Relaxed structures from a DFT study of an adlayer of HfCp on Si-terminated HfSi(210) (axes b < c < a)

They can include metastable forms and reference structures, such as a clean host or a free molecule. Learned potentials proposed many of the starting structures, and made any amorphous part.

A slab (C60H60Hf60Si48), relaxed in rev-vdW-DF2 with the first 40 atoms held:
228
Lattice="14.6273 0 0 -0.3528 14.6231 0 0 0 25" pbc="T T F"
Si 0.354 1.42 6
Si 6.852 2.216 6
Si 11.236 5.076 6
Si 3.107 5.872 6
Si 7.491 8.732 6
Si 13.99 9.527 6
Si 3.746 12.387 6
Si 10.244 13.183 6
Hf 12.425 0.544 6.156
Hf 2.293 3.295 6.156
Hf 8.68 4.2 6.156
Hf 13.176 6.951 6.156
Hf 4.935 7.856 6.156
Hf 9.431 10.607 6.156
Hf 1.19 11.512 6.156
Hf 5.686 14.262 6.156
Hf 9.094 0.878 6.669
Hf 13.59 3.629 6.669
Hf 5.349 4.534 6.669
Hf 9.845 7.285 6.669
Hf 1.604 8.19 6.669
Hf 6.1 10.94 6.669
Hf 12.486 11.846 6.669
Hf 2.355 14.596 6.669
Si 4.535 1.957 6.825
Si 11.034 2.753 6.825
Si 0.79 5.613 6.825
Si 7.289 6.409 6.825
Si 11.673 9.269 6.825
Si 3.543 10.065 6.825
Si 7.928 12.925 6.825
Si -0.201 13.721 6.825
Si 4.901 0.217 8.543
Si 9.285 3.077 8.543
Si 1.156 3.873 8.543
Si 5.54 6.732 8.543
Si 12.038 7.528 8.543
Si 1.795 10.388 8.543
Si 8.293 11.184 8.543
Si 12.677 14.044 8.543
Hf 0.352 1.283 8.71
Hf 6.71 2.226 8.738
Hf 11.233 4.941 8.72
Hf 2.97 5.885 8.746
Hf 7.486 8.597 8.743
Hf 3.746 12.256 8.743
Hf 10.124 13.175 8.747
Hf 13.854 9.52 8.768
Hf 3.385 2.55 9.188
Hf 14.283 6.23 9.226
Hf 6.789 13.526 9.203
Si 9.078 0.786 9.349
Hf 11.657 1.632 9.255
Si 13.492 3.616 9.331
Hf 7.9 5.28 9.264
Si 9.759 7.244 9.338
Hf 4.168 8.952 9.283
Hf 10.531 9.86 9.256
Hf 0.419 12.596 9.28
Si 5.318 4.441 9.374
Si 1.587 8.114 9.378
Si 6.001 10.922 9.386
Si 12.465 11.737 9.382
Si 2.259 14.565 9.356
Si 7.357 1.152 11.119
Si 13.807 1.921 11.133
Si 3.598 4.785 11.14
Hf 4.808 0.25 11.194
Hf 9.299 2.961 11.222
Hf 1.042 3.9 11.173
Si 10.064 5.566 11.184
Hf 5.523 6.668 11.196
Hf 11.952 7.545 11.206
Si -0.107 8.468 11.246
Si 6.325 9.261 11.237
Hf 1.831 10.31 11.205
Hf 8.195 11.213 11.212
Si 10.757 12.06 11.186
Si 2.598 12.905 11.215
Hf 12.68 13.942 11.174
Hf 8.551 7.838 11.612
Hf 1.385 0.549 11.679
Hf 12.346 4.264 11.662
Hf 2.243 7.008 11.745
Hf 9.427 14.322 11.699
Hf 5.892 3.324 11.764
Hf 13.07 10.651 11.781
Hf 4.869 11.595 11.778
Si 3.293 2.397 11.862
Si 14.296 6.096 11.908
Si 6.82 13.472 11.883
Si 7.765 5.253 12.028
Si 10.448 9.677 12.014
Si 0.337 12.575 12.104
Si 11.642 1.683 12.176
Si 4.109 9.013 12.267
H 12.461 7.363 13.227
H 14.446 2.896 13.31
H 11.137 4.824 13.382
H 5.11 0.237 13.468
H 14.481 0.406 13.558
H 7.083 8.607 13.556
H 7.756 10.847 13.561
H 3.339 12.327 13.634
Hf 7.873 0.786 13.729
H 10.407 14.043 13.711
H 6.376 3.364 13.807
Hf 3.169 4.23 13.764
H 5.233 6.145 13.833
H 3.047 7.029 13.763
H 13.844 10.899 13.817
C 12.043 5.264 13.886
Hf 10.6 11.563 13.906
H 12.404 13.483 13.928
C 0.616 1.109 14
Hf -0.182 7.814 13.977
Hf 3.088 1.068 14.114
H 9.965 2.167 14.09
C 5.393 3.894 14.118
C 11.924 6.758 14.117
C 4.263 12.7 14.118
Hf 14.415 4.694 14.176
C 2.052 7.383 14.176
Hf 10.15 8.107 14.17
C 12.832 11.281 14.178
Hf 6.51 12.401 14.238
C 9.513 14.57 14.175
H 2.311 9.625 14.283
C -0.045 2.429 14.378
H 9.761 4.152 14.412
C 4.395 14.182 14.363
C 5.313 5.317 14.588
Hf 7.692 6.23 14.569
C 7.26 9.01 14.609
C 7.614 10.464 14.686
C 12.678 12.718 14.705
C 10.054 1.314 14.813
C 1.946 8.722 14.768
Hf 0.398 13.235 14.863
C 4.63 3.074 15.106
C 1.321 6.468 15.115
C 8.59 13.811 15.072
C 1.146 3.131 15.163
C 12.384 4.618 15.192
Hf 5.303 9.773 15.232
C 12.185 10.403 15.177
H 8.681 12.724 15.222
C 1.206 0.689 15.328
Hf 12.384 2.353 15.279
H 7.425 3.247 15.296
C 9.223 4.551 15.264
H 1.688 5.434 15.291
H 12.441 9.353 15.3
H 4.96 2.062 15.392
C 12.719 7.035 15.369
C 4.657 12.033 15.43
C 8.225 8.247 15.462
C 8.926 10.596 15.46
C 5.3 14.298 15.502
H 2.155 11.014 15.553
H 11.445 4.035 15.678
C 7.962 4.095 15.708
C 4.41 5.306 15.718
C 1.837 1.941 15.771
C 11.747 12.568 15.841
H 6.072 0.61 15.881
C 9.107 1.324 15.941
C 13.048 5.692 15.904
C 9.265 9.198 15.925
H 3.856 11.481 15.937
H 0.733 3.801 15.992
C 1.248 8.603 16
H 0.45 0.26 16.066
C 4.088 4.002 16.082
C 9.593 5.663 16.087
H 10.551 6.182 16.092
H 12.302 7.752 16.109
C 8.603 0.06 16.165
H 4.034 6.187 16.224
C 0.927 7.274 16.247
C 11.599 11.226 16.182
C 1.578 11.681 16.18
C 5.343 13.091 16.21
H 7.777 7.675 16.297
H 14.196 10.668 16.28
H 8.847 11.285 16.326
H 11.293 13.393 16.383
H 8.943 2.169 16.601
C 0.22 11.485 16.563
H 1.007 9.404 16.684
H 3.008 13.343 16.699
H 2.298 2.008 16.763
C 7.557 4.882 16.817
C 2.025 12.893 16.789
H 3.478 3.738 16.943
H 13.43 5.586 16.917
H 5.954 7.121 16.886
H 3.34 7.815 16.863
H 9.685 9.052 16.93
H 11.04 10.866 17.043
H 7.614 14.405 17.004
H 13.059 14.525 16.967
C 8.577 5.818 17.07
H 0.397 6.918 17.125
C 5.556 8.105 17.116
C 4.183 8.457 17.094
C 13.009 0.881 17.194
H 5.794 12.966 17.19
H 10.817 0.473 17.292
C 11.637 1.178 17.363
C 13.751 2.071 17.415
H 0.203 2.165 17.385
H 6.625 4.77 17.368
C -0.154 12.559 17.404
C 6.298 9.245 17.528
C 4.074 9.807 17.51
C 11.518 2.563 17.648
H 7.376 9.318 17.638
H 3.148 10.362 17.639
C 0.963 13.402 17.564
C 12.834 3.099 17.707
H 10.6 3.112 17.844
C 5.38 10.287 17.776
H 8.57 6.571 17.857
H 13.496 12.683 17.862
H 13.082 4.121 17.962
H 5.634 11.275 18.143
H 0.983 14.332 18.131

A slab (C60H60Hf60Si48), relaxed in rev-vdW-DF2 with the first 40 atoms held:
228
Lattice="14.6273 0 0 -0.3528 14.6231 0 0 0 25" pbc="T T F"
Si 0.354 1.42 6
Si 6.852 2.216 6
Si 11.236 5.076 6
Si 3.107 5.872 6
Si 7.491 8.732 6
Si 13.99 9.527 6
Si 3.746 12.387 6
Si 10.244 13.183 6
Hf 12.425 0.544 6.156
Hf 2.293 3.295 6.156
Hf 8.68 4.2 6.156
Hf 13.176 6.951 6.156
Hf 4.935 7.856 6.156
Hf 9.431 10.607 6.156
Hf 1.19 11.512 6.156
Hf 5.686 14.262 6.156
Hf 9.094 0.878 6.669
Hf 13.59 3.629 6.669
Hf 5.349 4.534 6.669
Hf 9.845 7.285 6.669
Hf 1.604 8.19 6.669
Hf 6.1 10.94 6.669
Hf 12.486 11.846 6.669
Hf 2.355 14.596 6.669
Si 4.535 1.957 6.825
Si 11.034 2.753 6.825
Si 0.79 5.613 6.825
Si 7.289 6.409 6.825
Si 11.673 9.269 6.825
Si 3.543 10.065 6.825
Si 7.928 12.925 6.825
Si -0.201 13.721 6.825
Si 4.901 0.217 8.543
Si 9.285 3.077 8.543
Si 1.156 3.873 8.543
Si 5.54 6.732 8.543
Si 12.038 7.528 8.543
Si 1.795 10.388 8.543
Si 8.293 11.184 8.543
Si 12.677 14.044 8.543
Hf 6.718 2.227 8.732
Hf 2.977 5.872 8.719
Hf 13.855 9.539 8.732
Hf 10.114 13.183 8.719
Hf 0.349 1.276 8.766
Hf 11.214 4.947 8.767
Hf 7.487 8.587 8.766
Hf 3.724 12.258 8.767
Hf 11.644 1.603 9.232
Hf 14.268 6.205 9.237
Hf 4.154 8.915 9.232
Hf 6.778 13.516 9.236
Si 9.062 0.789 9.346
Hf 3.406 2.548 9.271
Si 13.496 3.578 9.312
Hf 7.905 5.275 9.304
Si 1.572 8.1 9.346
Hf 10.543 9.859 9.271
Si 6.006 10.89 9.312
Hf 0.415 12.586 9.304
Si 5.349 4.436 9.401
Si 9.746 7.251 9.382
Si 12.486 11.747 9.4
Si 2.256 14.562 9.382
Si 7.342 1.097 11.099
Hf 1.092 3.894 11.073
Si 3.631 4.739 11.1
Si -0.148 8.408 11.099
Hf 8.23 11.205 11.073
Si 10.768 12.051 11.1
Hf 4.772 0.285 11.238
Hf 9.287 2.982 11.21
Hf 5.497 6.629 11.245
Hf 11.909 7.596 11.238
Hf 1.797 10.294 11.21
Hf 12.634 13.941 11.244
Si 13.842 1.892 11.296
Si 6.352 9.204 11.296
Si 10.154 5.569 11.419
Si 2.664 12.881 11.419
Hf 12.352 4.12 11.575
Hf 4.862 11.431 11.575
Hf 1.519 0.642 11.686
Hf 2.175 6.933 11.676
Hf 8.656 7.953 11.687
Hf 9.313 14.245 11.675
Hf 5.981 3.304 11.867
Hf 13.118 10.616 11.867
Si 11.493 1.583 12.007
Si 14.174 5.981 12.035
Si 4.003 8.895 12.006
Si 6.684 13.293 12.035
Si 7.782 5.341 12.145
Si 0.292 12.653 12.145
Si 3.369 2.544 12.186
Si 10.506 9.856 12.186
H 9.152 0.532 13.597
H 1.662 7.844 13.598
Hf 7 0.777 13.749
Hf 0.359 3.598 13.729
Hf 3.188 5.01 13.748
Hf 14.137 8.089 13.749
Hf 7.497 10.909 13.729
Hf 10.326 12.322 13.748
H 14.142 0.379 13.793
H 6.652 7.69 13.793
Hf 11.928 5.913 13.851
Hf 4.438 13.225 13.851
H 10.843 3.531 13.99
H 5.827 3.893 13.98
H 9.669 5.7 13.973
H 3.353 10.843 13.989
H 12.965 11.205 13.98
H 2.177 13.012 13.973
C 2.095 6.918 14.143
C 9.232 14.23 14.142
H 8.555 2.664 14.156
H 1.065 9.975 14.156
H 2.107 0.816 14.348
C 6.304 2.832 14.269
H 9.245 8.128 14.349
C 13.441 10.144 14.268
C 14.525 1.161 14.449
H 13.007 2.626 14.388
C 7.035 8.472 14.449
H 5.517 9.938 14.388
H 11.724 0.03 14.478
H 4.234 7.341 14.478
C 1.253 1.388 14.737
C 8.391 8.7 14.738
H 0.176 5.806 14.79
C 1.296 5.826 14.84
H 7.314 13.118 14.791
C 8.433 13.137 14.84
C 7.711 2.726 14.902
Hf 7.583 4.952 14.94
C 0.22 10.037 14.901
Hf 0.093 12.264 14.94
H 4.366 1.935 15.024
C 10.751 4.029 14.995
C 9.864 5.27 15.028
H 11.502 9.248 15.023
C 3.26 11.341 14.994
C 2.373 12.582 15.027
C 5.447 1.992 15.131
H 13.029 4.385 15.088
C 3.274 7.269 15.056
C 12.584 9.304 15.131
H 5.539 11.697 15.089
C 10.411 14.581 15.056
C 13.668 2.089 15.204
C 6.178 9.4 15.204
C 1.363 2.471 15.656
C 12.044 4.378 15.71
C 8.501 9.782 15.657
C 4.553 11.689 15.71
C 7.604 1.653 15.904
C 0.034 2.967 15.902
C 10.603 6.229 15.889
C 0.113 8.966 15.905
C 7.171 10.278 15.902
C 3.113 13.541 15.889
H 5.591 6.969 16.023
H 12.727 14.28 16.022
C 6.247 1.341 16.097
Hf 11.502 2.194 16.142
H 2.282 2.785 16.145
C 2.017 5.538 16.056
C 3.207 6.229 16.101
C 13.384 8.654 16.097
Hf 4.012 9.506 16.14
H 9.419 10.097 16.146
C 9.155 12.85 16.056
C 10.343 13.541 16.101
H 10.218 7.199 16.203
H 2.727 14.511 16.203
C 11.795 5.667 16.344
C 4.304 12.978 16.344
H 8.437 1.256 16.48
H 5.051 4.325 16.545
C 6.244 6.238 16.482
H 0.947 8.569 16.48
H 12.188 11.636 16.546
C 13.38 13.55 16.481
H 14.395 3.688 16.671
H 6.904 10.999 16.671
H 0.923 0.162 16.849
H 1.705 4.821 16.812
C 5.966 4.867 16.768
H 8.842 12.132 16.812
C 13.103 12.179 16.768
H 5.874 0.662 16.858
H 3.917 6.103 16.906
C 7.56 6.512 16.925
H 8.062 7.472 16.851
H 13.011 7.975 16.858
H 11.054 13.416 16.906
C 0.069 13.825 16.924
H 12.489 6.131 17.043
H 4.998 13.443 17.043
C 7.118 4.315 17.384
C 14.255 11.627 17.384
C 8.099 5.324 17.472
C 0.608 12.637 17.472
H 7.217 3.281 17.698
H 14.354 10.594 17.699
H 9.108 5.216 17.859
H 1.618 12.53 17.858
H 9.747 0.421 18.058
H 2.252 7.736 18.056
C 10.498 1.199 18.176
C 10.261 2.601 18.235
H 9.293 3.085 18.173
C 3.004 8.511 18.174
C 2.771 9.915 18.233
H 1.805 10.402 18.171
H 12.409 0.028 18.333
C 11.893 0.985 18.326
H 4.912 7.336 18.332
C 4.399 8.294 18.324
C 11.514 3.246 18.414
C 4.026 10.556 18.413
C 12.52 2.247 18.456
H 11.672 4.316 18.493
C 5.03 9.555 18.455
H 4.187 11.626 18.492
H 13.589 2.415 18.561
H 6.099 9.719 18.56

A slab (C60H60Hf60Si48), relaxed in rev-vdW-DF2 with the first 40 atoms held:
228
Lattice="14.6273 0 0 -0.3528 14.6231 0 0 0 25" pbc="T T F"
Si 0.354 1.42 6
Si 6.852 2.216 6
Si 11.236 5.076 6
Si 3.107 5.872 6
Si 7.491 8.732 6
Si 13.99 9.527 6
Si 3.746 12.387 6
Si 10.244 13.183 6
Hf 12.425 0.544 6.156
Hf 2.293 3.295 6.156
Hf 8.68 4.2 6.156
Hf 13.176 6.951 6.156
Hf 4.935 7.856 6.156
Hf 9.431 10.607 6.156
Hf 1.19 11.512 6.156
Hf 5.686 14.262 6.156
Hf 9.094 0.878 6.669
Hf 13.59 3.629 6.669
Hf 5.349 4.534 6.669
Hf 9.845 7.285 6.669
Hf 1.604 8.19 6.669
Hf 6.1 10.94 6.669
Hf 12.486 11.846 6.669
Hf 2.355 14.596 6.669
Si 4.535 1.957 6.825
Si 11.034 2.753 6.825
Si 0.79 5.613 6.825
Si 7.289 6.409 6.825
Si 11.673 9.269 6.825
Si 3.543 10.065 6.825
Si 7.928 12.925 6.825
Si -0.201 13.721 6.825
Si 4.901 0.217 8.543
Si 9.285 3.077 8.543
Si 1.156 3.873 8.543
Si 5.54 6.732 8.543
Si 12.038 7.528 8.543
Si 1.795 10.388 8.543
Si 8.293 11.184 8.543
Si 12.677 14.044 8.543
Hf 0.357 1.284 8.722
Hf 6.722 2.223 8.745
Hf 7.485 8.596 8.738
Hf 13.86 9.526 8.745
Hf 3.74 12.25 8.749
Hf 11.228 4.944 8.751
Hf 2.971 5.858 8.778
Hf 10.114 13.174 8.763
Hf 11.651 1.622 9.244
Hf 3.396 2.555 9.224
Hf 14.274 6.202 9.207
Hf 10.533 9.866 9.217
Hf 6.785 13.512 9.193
Hf 7.903 5.294 9.303
Hf 4.157 8.94 9.28
Hf 0.429 12.602 9.285
Si 9.074 0.78 9.358
Si 13.495 3.588 9.356
Si 5.316 4.446 9.372
Si 9.743 7.261 9.364
Si 1.58 8.096 9.357
Si 6.003 10.905 9.366
Si 12.463 11.756 9.353
Si 2.269 14.562 9.358
Si 7.389 1.131 11.141
Hf 4.833 0.236 11.176
Si 13.816 1.934 11.21
Hf 9.268 3.02 11.189
Hf 1.101 3.828 11.202
Si 10.035 5.621 11.248
Hf 5.552 6.644 11.2
Hf 11.958 7.537 11.172
Si -0.109 8.414 11.181
Si 6.315 9.257 11.222
Hf 1.799 10.323 11.19
Hf 8.242 11.185 11.211
Hf 12.692 13.952 11.2
Si 3.626 4.792 11.306
Si 10.793 12.09 11.271
Si 2.584 12.913 11.263
Hf 1.428 0.583 11.679
Hf 5.981 3.353 11.718
Hf 12.253 4.225 11.666
Hf 2.153 6.992 11.741
Hf 8.564 7.925 11.694
Hf 13.149 10.656 11.671
Hf 4.842 11.547 11.719
Hf 9.345 14.303 11.748
Si 6.755 13.35 11.849
Si 3.367 2.378 11.919
Si 14.237 5.919 11.868
Si 10.527 9.719 11.91
Si 11.521 1.644 11.969
Si 4.02 8.946 12.095
Si 0.323 12.61 12.199
Si 7.796 5.32 12.262
H 5.272 0.903 12.981
H 12.309 8.072 12.998
H 1.073 3.473 13.412
H 10.886 4.902 13.428
H 7.292 8.588 13.417
H 3.682 12.504 13.351
H 0.112 0.836 13.471
H 8.527 11.104 13.453
H 14.045 10.166 13.652
Hf 7.089 0.514 13.786
H 6.812 3.1 13.777
H 2.717 6.963 13.759
Hf 14.064 7.561 13.833
H 10.038 14.415 13.777
C 1.024 1.262 13.967
H 9.01 2.461 13.968
Hf 3.621 3.935 14.014
C 8.213 8.904 13.971
Hf 10.993 11.276 13.996
C 9.337 0.206 14.062
Hf 3.592 0.667 14.077
C 11.749 4.988 14.132
C 1.649 7.237 14.062
Hf 10.618 8.036 14.077
H 1.126 9.423 14.109
C 13.129 10.588 14.149
C 5.821 3.458 14.193
Hf 13.943 4.425 14.177
H 5.431 5.631 14.167
Hf 6.717 12.126 14.181
C 4.461 12.519 14.159
H 12.988 12.774 14.209
C 0.885 2.699 14.397
H 5.858 7.616 14.413
C 8.235 10.355 14.392
Hf 11.536 1.75 14.643
H 2.098 11.186 14.564
C 9.199 1.603 14.655
C 12.116 6.327 14.727
C 1.416 8.563 14.749
Hf 3.609 9.522 14.687
C 4.953 13.798 14.766
C 5.776 4.826 14.875
C 13.281 11.924 14.888
C 1.034 6.199 14.969
C 12.301 9.669 15.03
C 8.303 13.903 15.036
C 1.525 0.458 15.137
C 5.066 2.49 15.08
H 1.533 5.215 15.051
C 4.6 11.425 15.101
H 13.235 14.39 15.067
C 11.919 3.933 15.184
Hf 7.964 5.836 15.201
C 8.572 8.082 15.161
H 12.52 8.588 15.238
Hf 0.969 12.639 15.212
H 8.766 12.911 15.219
H 5.4 1.443 15.284
C 5.326 7.912 15.316
C 1.961 2.873 15.413
H 3.57 6.529 15.351
H 10.917 3.426 15.503
C 9.27 10.394 15.451
C 12.944 0.268 15.777
C 8.362 1.44 15.848
C 2.363 1.471 15.819
C 4.077 7.395 15.752
H 7.618 7.67 15.752
H 10.731 13.631 15.759
H 0.34 14.619 15.754
C 9.445 8.98 15.898
C 12.572 6.003 16.035
C 0.679 8.265 15.979
H 6.514 9.651 16.044
C 8.226 0.104 16.149
C 4.915 4.6 16.056
C 5.635 9.021 16.143
C 12.398 11.751 16.064
C 5.372 13.379 16.074
C 11.258 14.508 16.122
C 4.641 3.263 16.23
C 0.623 6.902 16.173
C 11.984 10.451 16.206
H 9.189 11.16 16.245
C 5.285 11.99 16.231
H 1.739 3.562 16.253
C 12.594 4.632 16.294
H 14.178 2.026 16.422
C 13.249 1.464 16.487
H 8.039 2.243 16.496
H 9.656 3.659 16.664
H 0.32 9.007 16.686
H 2.765 1.295 16.821
H 4.621 5.366 16.767
H 12.882 6.754 16.762
H 12.193 12.516 16.802
C 9.036 4.511 16.92
C 3.64 8.154 16.866
H 9.844 8.741 16.886
H 5.682 14.062 16.858
H 10.501 6.204 17.046
H 2.361 10.46 17.024
C 11.118 0.827 17.057
H 4.102 2.855 17.081
H 0.262 6.409 17.073
C 4.603 9.156 17.104
H 11.417 10.076 17.055
H 5.615 11.466 17.125
H 7.493 14.344 17.09
H 6.976 3.614 17.152
H 12.933 4.189 17.225
C 7.646 4.464 17.235
C 9.487 5.842 17.177
C 1.806 11.377 17.191
H 3.408 12.943 17.235
C 12.125 1.781 17.287
H 14.299 10.686 17.317
C 2.361 12.682 17.325
H 2.728 7.988 17.432
C 0.405 11.483 17.361
H 10.141 0.819 17.524
C 0.098 12.844 17.627
C 1.308 13.566 17.64
C 7.246 5.754 17.661
C 8.384 6.587 17.652
H 1.748 0.01 17.816
H 13.746 13.268 17.825
H 8.386 7.641 17.915
H 4.539 9.91 17.884
H 12.02 2.63 17.956
H 6.246 6.063 17.952
